{"formula": "La2LuAlO6", "sg": "R-3, No. 148", "xc": "r2SCAN+rVV10", "theoretical E_gap [eV]": 5.0}
{"formula": "PdPt3Se3Te", "sg": "Pm, No. 6", "case": "lattice parameters set to PdPt3S3Te values", "xc": "PBEsol", "average nearest-neighbor distance ⟨dNN⟩ [Å]": 2.361, "mean distance between the selenium site and the 4 closest atoms [Å]": 2.356}